According to rev-vdW-DF2, Sb in place of one Si atom 2.5 Å below the Si-terminated tetragonal MoSi2(112) surface has a vertical position of Sb above the clean surface's outermost atoms of -2.36 Å, a Sb offset from the lattice site of 0.12 Å, a closest antimony–molybdenum contact distance of 2.66 Å, a closest antimony–silicon contact distance of 2.70 Å, a Bader charge on Sb of 0.04 e and a largest atomic displacement in the host lattice of 0.60 Å. According to rev-vdW-DF2, Sb in place of one Zr atom 4.6 Å below the Si-terminated ZrSi2(021) surface (axes c < a < b) (remark: metastable, as a structure with a displaced host atom lies lower) has a vertical position of Sb above the clean surface's outermost atoms of -4.10 Å, a Sb offset from the lattice site of 0.64 Å, a closest antimony–silicon contact distance of 2.68 Å, a Bader charge on Sb of 0.15 e and a largest atomic displacement in the host lattice of 0.55 Å. At the rev-vdW-DF2 level, a single Sb_Ir defect on a site 2.2 Å under the stepped (211) surface of Ir shows a vertical position of Sb above the clean surface's outermost atoms of -2.22 Å, a Sb offset from the lattice site of 0.03 Å, a closest antimony–iridium contact distance of 2.66 Å, a Bader charge on Sb of 1.03 e and a largest atomic displacement in the host lattice of 0.09 Å. According to rev-vdW-DF2, Sb substituting for one Si atom in the outermost atomic layer of Si-terminated IrSi(011) (lattice constants ordered b < a < c) has a vertical position of Sb above the clean surface's outermost atoms of 0.67 Å, a Sb offset from the lattice site of 0.69 Å, a closest antimony–iridium contact distance of 2.72 Å, a closest antimony–silicon contact distance of 2.94 Å, a Bader charge on Sb of 0.49 e and a largest atomic displacement in the host lattice of 0.25 Å. At the rev-vdW-DF2 level, a single Sb-for-Ta substitution 4.2 Å under the terminating Si plane of TaSi$_2$(10$\bar{1}$2) (remark: metastable, as a structure with a displaced host atom lies lower) shows a vertical position of Sb above the clean surface's outermost atoms of -3.89 Å, a Sb offset from the lattice site of 0.44 Å, a closest antimony–silicon contact distance of 2.69 Å, a closest antimony–tantalum contact distance of 2.90 Å, a Bader charge on Sb of 0.07 e and a largest atomic displacement in the host lattice of 0.48 Å. According to rev-vdW-DF2, a single antimony solute atom on a substitutional site 3.1 Å below the (100) surface of tungsten has a vertical position of Sb above the clean surface's outermost atoms of -3.08 Å, a Sb offset from the lattice site of 0.01 Å, a closest antimony–tungsten contact distance of 2.77 Å, a Bader charge on Sb of -0.17 e and a largest atomic displacement in the host lattice of 0.09 Å. At the rev-vdW-DF2 level, antimony replacing one host atom in the outermost plane of the palladium (100) surface shows a vertical position of Sb above the clean surface's outermost atoms of 0.07 Å, a Sb offset from the lattice site of 0.07 Å, a closest antimony–palladium contact distance of 2.76 Å, a Bader charge on Sb of 0.61 e and a largest atomic displacement in the host lattice of 0.04 Å. At the rev-vdW-DF2 level, antimony replacing one host atom in the outermost plane of the rhodium (100) surface shows a vertical position of Sb above the clean surface's outermost atoms of 0.35 Å, a Sb offset from the lattice site of 0.35 Å, a closest antimony–rhodium contact distance of 2.76 Å, a Bader charge on Sb of 0.45 e and a largest atomic displacement in the host lattice of 0.05 Å.